formula  case  method  remark  result
bare (0001) face of ruthenium  reaction [C5H14NSi]* + Ru(dmpd)2 → dmpd* + [C5H14NSi]Ru(dmpd)* (Ru(dmpd)2 = bis(2,4-dimethylpentadienyl)ruthenium) at a full inhibitor layer of (dimethylamino)trimethylsilane (bound by SiMe3(NMe2) → SiC5H14N* + ½ H2; 1.9 per nm²), 1.57 nm² slab cell, gas phase at 10 Pa  transition-state theory on optB88-vdW//r2SCAN+rVV10  not checked against measurements; from a constrained structure, not a true saddle; with estimated vibrations  log10 of the rate constant of the reaction from the adsorbed state in s⁻¹ (250 °C) -20.0
bare (111) face of platinum  reaction [C2H3O2]* + Hf(NMe2)4 → NMe2* + [C2H3O2]Hf(NMe2)3* (Hf(NMe2)4 = tetrakis(dimethylamido)hafnium) at a full inhibitor layer of acetic acid (bound by AcOH → C2H3O2* + ½ H2; 7.2 per nm²), less one molecule per cell,, 1.67 nm² slab cell, gas phase at 10 Pa  transition-state theory on optB88-vdW//r2SCAN+rVV10  not checked against measurements; from a constrained structure, not a true saddle; with estimated vibrations  log10 of the rate constant of the reaction from the adsorbed state in s⁻¹ (250 °C) -23.5
amorphous Al2O3 with 7.2 OH per nm²  reaction Mo(CO)6 → Mo(CO)5* + CO at a full inhibitor layer of octylphosphonic acid (bound by OctPO3H2 → OctPO3H2*; 4.5 per nm²), 1.11 nm² cell, gas at 10 Pa  transition-state theory on ωB97M-V//r2SCAN+rVV10  not checked against measurements; a structure isn't fully relaxed; from a constrained structure, not a true saddle; one patch of a glass that a learned potential made; the reference layer relaxed to a lower form; the slab has a lower form; with estimated vibrations  log10 of the rate constant of the reaction from the adsorbed state in s⁻¹ (250 °C) -52.0
silicon (100)-(2×1) surface in which every dimer carries one NH$_{2}$ group and one hydrogen atom (NH$_{2}$ always on the same side of the row)  reaction [C4H9S]* + Hf(NMe2)4 → NMe2* + [C4H9S]Hf(NMe2)3 (Hf(NMe2)4 = tetrakis(dimethylamido)hafnium) at a full inhibitor layer of butanethiol (bound by BuSH + NH2* → C4H9S* + NH3; 3.4 per nm²), less one molecule per cell,, 1.18 nm² slab cell, gas phase at 10 Pa  transition-state theory on HSE06-D3(BJ)//r2SCAN+rVV10  not checked against measurements; from a constrained structure, not a true saddle; with estimated vibrations  log10 of the rate constant of the reaction from the adsorbed state in s⁻¹ (250 °C) -0.6
bare Mo(110)  reaction Al(iBu)3 → Al(iBu)2* + iBu* (Al(iBu)3 = triisobutylaluminium) at a full inhibitor layer of butanethiol (bound by BuSH → C4H9S* + ½ H2; 5.9 per nm²), less one molecule per cell,, 1.54 nm² cell, gas at 10 Pa  transition-state theory on rev-vdW-DF2//r2SCAN+rVV10  not checked against measurements; a surface atom is drawn up, over an unknown barrier; from a constrained structure, not a true saddle; with estimated vibrations  log10 of the rate constant of the reaction from the adsorbed state in s⁻¹ (250 °C) -45.4
O-covered TiN(111) (1 ML O in the sites the next N layer would occupy), 1/3 of the O carrying H  reaction O-H* + Ru(cymene)(chd) → O-Ru(chd)(cymene·H)* (Ru(cymene)(chd) = (1,3-cyclohexadiene)(p-cymene)ruthenium), 0.93 nm² slab cell, gas phase at 10 Pa  transition-state theory on optB88-vdW//r2SCAN+rVV10  r2SCAN+rVV10 missed its lab check on sticking probabilities; crowded by its periodic images; from a constrained structure, not a true saddle; with estimated vibrations  log10 of the rate constant of the reaction from the adsorbed state in s⁻¹ (250 °C) 2.9
bare (111) face of copper  reaction HfCl4 → HfCl3* + Cl* at a full inhibitor layer of phenylphosphonic acid (bound by PhPO3H2 → PC6H6O3* + ½ H2; 4.7 per nm²), 1.48 nm² slab cell, gas phase at 10 Pa  transition-state theory on rev-vdW-DF2//r2SCAN+rVV10  not checked against measurements; from a constrained structure, not a true saddle; the inhibitors move aside, over an unknown barrier; the top may be a constrained point on the way into the layer; with estimated vibrations  log10 of the rate constant of the reaction from the adsorbed state in s⁻¹ (250 °C) -20.9
amorphous HfO$_{2}$ surface with an OH density of 6.7 nm⁻²  reaction [C6H5FN]* + HfCl4 → Cl* + [C6H5FN]HfCl3 at a full inhibitor layer of FC6H4NH2 (bound by FC6H4NH2 + OH* → C6H5NF* + H2O; 3.3 per nm²), less one molecule per cell,, 1.19 nm² slab cell, gas phase at 10 Pa  transition-state theory on rev-vdW-DF2//r2SCAN+rVV10  not checked against measurements; from a constrained structure, not a true saddle; one patch of a glass that a learned potential made; with estimated vibrations  log10 of the rate constant of the reaction from the adsorbed state in s⁻¹ (250 °C) -0.2
amorphous SiO$_{2}$ surface with an OH density of 4.1 nm⁻²  reaction [C4H12NSi]* + Mo(MeCp)(CO)2(NO) → [C4H12NSi]Mo(MeCp)(CO)(NO)* + CO (Mo(MeCp)(CO)2(NO) = dicarbonyl(methylcyclopentadienyl)(nitrosyl)molybdenum) at a full inhibitor layer of bis(dimethylamino)dimethylsilane (bound by SiMe2(NMe2)2 + H* → SiC4H12N* + C2H7N; 2.1 per nm²), 1.45 nm² slab cell, gas phase at 10 Pa  transition-state theory on optB88-vdW//r2SCAN+rVV10  not checked against measurements; an unconfirmed saddle; one patch of a glass that a learned potential made; the slab has a lower form; with estimated vibrations  log10 of the rate constant of the reaction from the adsorbed state in s⁻¹ (250 °C) -5.7
a-Si$_{2}$N$_{2}$O with mixed termination (1.7 NH$_{2}$ + 3.4 OH + 3.4 NH per nm²)  reaction O-H* + Ru(PhEt)(Et-chd) → O-Ru(Et-chd)(PhEt·H)* (Ru(PhEt)(Et-chd) = (1-ethyl-1,4-cyclohexadiene)(ethylbenzene)ruthenium), 1.18 nm² slab cell, gas phase at 10 Pa  transition-state theory on HSE06-D3(BJ)//r2SCAN+rVV10  r2SCAN+rVV10 missed its lab check on sticking probabilities; a higher saddle may lie on the way; a lower path may exist; an unconfirmed saddle; crowded by its periodic images; from a constrained structure, not a true saddle; its edge-sharing tetrahedra may be unusually reactive; one patch of a glass that a learned potential made; the slab has a lower form; with estimated vibrations  log10 of the rate constant of the reaction from the adsorbed state in s⁻¹ (250 °C) -5.0
clean c-TaN(100), distorted  reaction [C5H4N]* + MoO2Cl2 → Cl* + [C5H4N]MoO2Cl* at a full inhibitor layer of pyridine (bound by pyridine → C5H4N* + ½ H2; 5.2 per nm²), 1.54 nm² slab cell, gas phase at 10 Pa  transition-state theory on rev-vdW-DF2//r2SCAN+rVV10  not checked against measurements; a higher saddle may lie on the way; from a constrained structure, not a true saddle; its electronic state is in doubt; the adsorbed precursor is ionized, so this holds only at about one per cell; the ideal slab's distortion is peculiar to this cell; the reference layer relaxed to a lower form; the top is only an upper limit; the top may be a constrained point on the way into the layer; with estimated vibrations  log10 of the rate constant of the reaction from the adsorbed state in s⁻¹ (400 °C) -17.3
amorphous Ta$_{2}$O$_{5}$ surface with an OH density of 4.7 nm⁻²  reaction Mo(MeCp)(CO)2(NO) → Mo(CO)2(NO)* + MeCp* (Mo(MeCp)(CO)2(NO) = dicarbonyl(methylcyclopentadienyl)(nitrosyl)molybdenum), 1.27 nm² slab cell, gas phase at 10 Pa  transition-state theory on HSE06-D3(BJ)//r2SCAN+rVV10  r2SCAN+rVV10 missed its lab check on sticking probabilities; one patch of a glass that a learned potential made; the saddle may be that of another motion; the slab has a lower form; with estimated vibrations  log10 of the rate constant of the reaction from the adsorbed state in s⁻¹ (250 °C) -4.9